First-principles data

With DFT-r2SCAN, we obtain for a 2D slab of PbSe (+0.5% uniaxial strain in its plane, at right angles to a shortest lattice vector) (remark: doubtful) a mh* (harmonic average over directions) of 0.146 mₑ. With RPBE, we obtain for ordered In0.4Al0.6P0.4As0.6 (space group R3m, No. 160) (-1.5% biaxial strain in the (11-20) plane, other dimensions held) a mh* (harmonic average over directions) of 0.240 mₑ, a strain-induced change in total energy of 5.405 meV atom⁻¹ and a mean in-plane stress σ∥ (positive = tensile) of -2.363 GPa. With DFT-PBEsol, we obtain for ordered SnS1.5Se0.5 (space group Ima2, No. 46) (+2% biaxial strain in the (001) plane, other dimensions held) (remark: doubtful) a mh* (harmonic average over directions) of 0.804 mₑ. With DFT-PBE, we obtain for ordered AlP0.2As0.8 (space group I-4m2, No. 119) a mh* (harmonic average over directions) of 0.251 mₑ. Calculations on Cs2SiCl2F4 (space group I4/mmm, No. 139) (+1% biaxial strain in the (110) plane, other dimensions held) with vdW-DF-C09 yield a mh* (harmonic average over directions) of 1.880 mₑ, a strain-induced change in total energy of 0.593 meV atom⁻¹ and a mean in-plane stress σ∥ (positive = tensile) of 0.434 GPa. Calculations on ordered AlP0.2As0.4Sb0.4 (space group Cm, No. 8) (-2.4% uniaxial strain along [001]) with DFT-PBE yield a mh* (harmonic average over directions) of 0.336 mₑ, a strain-induced change in total energy of 5.127 meV atom⁻¹ and a longitudinal stress in uniaxial tension (+) or compression (−) of -2.682 GPa. With DFT-r2SCAN, we obtain for 10H-ZnS (-1% uniaxial strain along [11-20]) a mh* (harmonic average over directions) of 0.507 mₑ. As measured, unstrained ZnS (phase not stated) has a hole mass of 0.57 m_e (average weighted mass). With GLLB-SC, we obtain for ordered Cd0.5Mg0.5Te (space group P3m1, No. 156) (-0.8% biaxial strain in the (0001) plane) a mh* (harmonic average over directions) of 0.361 mₑ. With DFT-PBE, we obtain for a sheet of SnGe5S3Se3 a mh* (harmonic average over directions) of 0.174 mₑ. Calculations on Mo2SeTe3 (space group P3m1) (+2.4% biaxial strain in the (0001) plane) with DFT (LDA) (remark: doubtful: the gap is so narrow that the bands may be inverted) yield a mh* (harmonic average over directions) of 1.050 mₑ. With DFT (LDA), we obtain for ordered InSe0.5S0.5 (space group P-6m2, No. 187) a mh* (harmonic average over directions) of 0.149 mₑ, a Voigt–Reuss–Hill shear modulus of 17.71 GPa, an aggregate Young's modulus Y (VRH) of 45.48 GPa, a single-crystal elastic constant C11 of 75.27 GPa and a single-crystal elastic constant C12 of 26.42 GPa. Calculations on ordered Cd0.75Zn0.25S0.75Se0.25 (space group R3m, No. 160) with PBEsol+U yield a mh* (harmonic average over directions) of 0.300 mₑ.